DFT results

Crystal  System  Theory  Remark  ⁷¹Ga quadrupolar coupling constant C_Q [MHz]  ηQ
amorphous Ga-Zn oxide (Ga:Zn = 5:1)  Ga atom (bonded to 5 O; 3.62 Å from the defect) at an O vacancy holding one H (charge +1; as H on metal; the missing O was bonded to 3 Ga; nearest metals Ga at 1.6 Å, Ga at 1.9 Å, Ga at 3.0 Å, Ga at 3.2 Å and Ga at 3.6 Å)  r²SCAN  such values missed their lab check; a learned potential made the glass; includes a lasting rearrangement of the glass  -13.5  0.71